DFT results

the CuPt-type In₀.₅Al₀.₅P(112̄0) surface (8.0 Å thin film) was studied in HSE06@PBE, where its ionization energy equals 5.95 eV.
Within PBEsol+D3, the ordered Cd₀.₅Hg₀.₅Te(100) surface [#31] (9.2 Å thin film) is found to have an ionization energy of 5.18 eV.
Within HSEsol, a two-dimensional (2D) nanosheet of HfPtSe₂Te₂ (remark: doubtful: the cells may differ in a second way, such as a distortion that only some of them made, so their differences needn't come from the stated change) is found to have an ionization energy of 4.88 eV.
Within PBE+D3(BJ), the (11-20) surface of In3Al2AsSb4 [R3m] (6.7 Å film) is found to have an ionization energy of 4.76 eV.
Within PBEsol+D3(BJ), the BeSSe₂Zn₂(112̄0) surface [#156] (7.6 Å thin film) is found to have an ionization energy of 5.88 eV.
Within PBEsol, a (010) slab of SiO₂ (silicon dioxide) [#33] (7.1 Å thin film) is found to have an ionization energy of 8.09 eV. Experimentally, SiO2 (amorphous) has an ionisation energy of 9.4 eV.
Within PBE0@PBE, a two-dimensional (2D) nanosheet of ordered Sn₀.₅Ge₀.₅Bi₂Te₄ [#12] (2 layers thick) is found to have an ionization energy of 5.35 eV.
Within PBEsol, the wurtzite indium(III) antimonide(101̄0) surface (4.0 Å thin film) is found to have an ionization energy of 4.85 eV. When InSb (F-43m) is measured, the ionisation energy is 4.8 eV (sum of gap and electron affinity).